Simulation summary

Compound	Case	Theory	Remark	⁶⁷Zn NMR quadrupolar coupling parameter C_Q [MHz]
amorphous InGaZnO$_4$ cooled from the melt at 3 K/ps	Zn atom (bonded to 4 O at 1.91 to 2.10 Å), quenched, defect-free, sample ID 5	LAK on r²SCAN geometries	such values missed their lab check; a learned potential made the glass	-24.8